Calculated properties

We ran PBEsol on Ti on Si's site in NiSi2 (Fm-3m) (remark: not checked against measurements; the real crystal may never be dilute in its defects) and found that its ΔE_f relative to the most stable Ti site (Si-rich limit set by E_f = 0 for a native defect) is 0.96 eV.